- OH-terminated α-quartz SiO2(0001) with 9.7 geminal OH groups per nm², ordered monolayer of the aminosilane C10H17NSi (O-H* + R-SiMe2(NMe2) → O-SiMe2R* + HNMe2, R = phenyl), grafting density 2.44 molecules/nm², 2 per simulation cell: r²SCAN+rVV10 on rev-vdW-DF2 geometries (remark: not checked against measurements) grafting energy per molecule from the vapour onto the ungrafted surface (favourable when negative) -0.85 eV
- bare Cu(100), ordered monolayer of the alkyne C20H38 (R-C≡CH → RCC* + ½ H2, R = octadecyl), 5.26 molecules per nm², 2 per cell: optB88-vdW on rev-vdW-DF2 geometries (remark: not checked against measurements) grafting energy per molecule from the vapour onto the ungrafted surface (favourable when negative) -3.03 eV